formula  space group  theory  result  observed
Sc2Zr5O13  P-1, No. 2  DFT-r2SCAN  density 5.46 g/cc; energy relative to competing phases 40 meV per atom; cohesive energy (E_coh) 7.40 eV atom⁻¹  Sc2Zr5O13 (R-3): density = 5.42 g/cm³
layered LiMoO2  R-3m, No. 166  r2SCAN+rVV10  density 6.36 g/cc; energy relative to competing phases 98 meV per atom; cohesive energy (E_coh) 5.38 eV atom⁻¹; DOS(E_F) 0.23 per eV per atom  -